DFT results

crystal & system & theory & remark & result \\
\hline
InGaZnO4 (amorphous, 6.9 surface OH per nm²) & surface Ga atom (bonded to 3 O, and to N of the adsorbate; 1.0 Å below the adsorbate-free surface's top heavy atom) beside reacted Ta(NMe2)5 (turned into C10H31N5Ta (with H from the slab, on Ga and O)), surface concentration Γ = 0.86 nm⁻² & HSE06 ΔSCF on r²SCAN+rVV10 geometries & its lab check passed, but had no case like this; one small patch, and a learned potential made the glass; the surface is metastable, as it has a lower form; other products may be lower & XPS chemical shift of Ga 2p3/2 from the substrate component 0.34 eV \\
gaseous gallium tribromide (GaBr3) & Ga atom (bonded to 3 Br), isolated gas-phase molecule & PBEsol ΔSCF on r²SCAN+rVV10 geometries & its lab check passed, but lacked some of these elements & Ga 2p3/2 XPS chemical shift vs. Ga bonded to 3 C in gas-phase TMGa 2.44 eV \\
Si(100)-(2×1) with two Cl atoms per dimer, one at each end & Ga atom (in C4H10Ga; bonded to 2 C, and to Cl of the surface) of reacted GaEt3 (split into C4H10ClGa (with Cl from the slab, with no bond to the surface) and C2H5 (on Si)), surface concentration Γ = 0.85 nm⁻² & HSE06 ΔSCF on r²SCAN+rVV10 geometries & not checked against measurements; other products may be lower & core-level Ga 2p3/2 binding-energy shift (relative to Ga bonded to 3 C in gaseous GaEt3) -0.09 eV \\
clean GaSb(110) surface & surface Ga atom (bonded to 3 Sb; 0.8 Å below the surface's top heavy atom; one of 6 alike) & HSE06 ΔSCF on r²SCAN+rVV10 geometries & the substrate's Ga line converged slowly; less sure, as electrons probably drifted into a level that the hole pulls down & XPS chemical shift of Ga 2p3/2 from the substrate component 0.33 eV \\
pristine β-Ga2O3(010) & surface Ga atom (bonded to 3 O, and to Cl of the adsorbate; 0.1 Å below the adsorbate-free surface's top heavy atom; one of 2 alike) beside the adsorbed product of the step MoO2Cl2 → MoO2Cl* + Cl*, surface concentration Γ = 0.73 nm⁻² & r²SCAN ΔSCF on r²SCAN+rVV10 geometries & its lab check passed, but had no case like this; the surface is metastable, as it has a lower form; the product may have lower forms & XPS chemical shift of Ga 2p3/2 from the substrate component 0.66 eV; initial-state contribution to the Ga 2p3/2 core-level shift relative to the substrate peak 0.77 eV; final-state contribution to the Ga 2p3/2 core-level shift relative to the substrate peak -0.11 eV \\
hydroxylated wz-ZnO(0001) (5.6 μ-OH nm⁻²) & Ga atom (in C2H6Ga; bonded to 2 C, and to 2 O of the surface) of reacted GaMe3 (split into C2H6Ga (on O) and CH3 (on Zn)), surface concentration Γ = 0.92 nm⁻² & PBEsol ΔSCF on r²SCAN+rVV10 geometries & not checked against measurements; the slab has an unscreened polarization field; other products may be lower & Ga 2p3/2 XPS chemical shift vs. Ga bonded to 3 C in gas-phase TMGa -2.81 eV \\
clean GaN(10-10) surface & surface Ga atom (bonded to 3 N, and to O of the adsorbate; 0.1 Å above the adsorbate-free surface's top heavy atom) beside reacted MeOH (split into CH3O (on Ga) and H (on N)), surface concentration Γ = 1.01 nm⁻² & HSE06 ΔSCF on r²SCAN+rVV10 geometries & its lab check passed, but had no case like this; other products may be lower & XPS chemical shift of Ga 2p3/2 from the substrate component 0.18 eV \\
β-Si3N4(0001) with 6.0 NH2 and 6.0 NH per nm² & Ga atom (bonded to 3 C, and to N of the surface) of intact adsorbed GaEt3, coverage 0.67 per nm² & PBEsol ΔSCF on r²SCAN+rVV10 geometries & not checked against measurements & core-level Ga 2p3/2 binding-energy shift (relative to Ga bonded to 3 C in gaseous GaEt3) -2.95 eV \\
bare, unpassivated (0001) surface of the α polymorph of Al2O3 & Ga atom (in CH3Ga; bonded to C, and to 3 O of the surface) of reacted GaMe3 (split into CH3Ga (on O) and 2 × CH3 (on Al)), surface concentration Γ = 0.73 nm⁻² & HSE06 ΔSCF on r²SCAN+rVV10 geometries & not checked against measurements; other products may be lower & Ga 2p3/2 XPS chemical shift vs. Ga bonded to 3 C in gas-phase TMGa -0.18 eV \\
clean AlN(10-10) surface & Ga atom (bonded to 3 C, and to N of the surface) of intact adsorbed GaMe3, surface concentration Γ = 1.08 nm⁻² & PBEsol ΔSCF on r²SCAN+rVV10 geometries & not checked against measurements; partly dissociated, with a bond stretched by over 18%; at best metastable, as a reacted form is lower & Ga 2p3/2 XPS chemical shift vs. Ga bonded to 3 C in gas-phase TMGa -1.31 eV \\
clean GaAs(110) surface & surface Ga atom (bonded to 2 As, and to 2 O of the adsorbate; 0.6 Å below the adsorbate-free surface's top heavy atom) beside reacted O3 (split into O2 (on As and Ga) and O (on Ga)), surface concentration Γ = 0.74 nm⁻² & PBEsol ΔSCF on r²SCAN+rVV10 geometries & its lab check passed, but had no case like this; other products may be lower & XPS chemical shift of Ga 2p3/2 from the substrate component 0.49 eV \\
am-SiO2 with a surface concentration of 4.1 Si-CH3 moieties per nm² & Ga atom (in C2H6Ga; bonded to 2 C, and to O of the surface) of reacted GaMe3 (split into C2H6Ga (on O) and CH3 (on Si)), surface concentration Γ = 0.69 nm⁻² & r²SCAN ΔSCF on r²SCAN+rVV10 geometries & not checked against measurements; one small patch, and a learned potential made the glass; other products may be lower & Ga 2p3/2 XPS chemical shift vs. Ga bonded to 3 C in gas-phase TMGa 0.00 eV; initial-state part of the Ga 2p3/2 shift (relative to Ga bonded to 3 C in gaseous GaMe3) 0.58 eV; final-state (screening) part of the Ga 2p3/2 shift (relative to Ga bonded to 3 C in gaseous GaMe3) -0.58 eV \\
clean (-111) face of HfO2 in the monoclinic phase & Ga atom (bonded to 3 C, and to O of the surface) of intact adsorbed GaEt3, surface concentration Γ = 0.76 nm⁻² & r²SCAN ΔSCF on r²SCAN+rVV10 geometries & not checked against measurements & core-level Ga 2p3/2 binding-energy shift (relative to Ga bonded to 3 C in gaseous GaEt3) -1.68 eV; initial-state part of the Ga 2p3/2 shift (relative to Ga bonded to 3 C in gaseous GaEt3) -0.52 eV; final-state (screening) part of the Ga 2p3/2 shift (relative to Ga bonded to 3 C in gaseous GaEt3) -1.16 eV \\
O-terminated TiN(111) (1 ML of O on the sites of the next N layer, with H on one third of the O atoms) & Ga atom (bonded to 3 C, and to O of the surface) of intact adsorbed GaMe3, surface concentration Γ = 1.08 nm⁻² & r²SCAN ΔSCF on r²SCAN+rVV10 geometries & not checked against measurements; an idealized termination; the hole is probably overscreened in this small cell & core-level Ga 2p3/2 binding-energy shift (relative to Ga bonded to 3 C in gaseous GaMe3, after adding the adsorbate-free surface's work function) -2.88 eV; final-state (screening) part of the Ga 2p3/2 shift (relative to Ga bonded to 3 C in gaseous GaMe3, after adding the adsorbate-free surface's work function) -1.69 eV \\
bare Co(0001) & Ga atom (in CH3Ga; bonded to C, and to 3 Co of the surface) of reacted GaMe3 (split into CH3Ga (on Co) and 2 × CH3 (on Co)), coverage 1.19 per nm² & PBEsol ΔSCF on r²SCAN+rVV10 geometries & not checked against measurements; other products may be lower & core-level Ga 2p3/2 binding-energy shift (relative to Ga bonded to 3 C in gaseous GaMe3, after adding the adsorbate-free surface's work function) -1.68 eV \\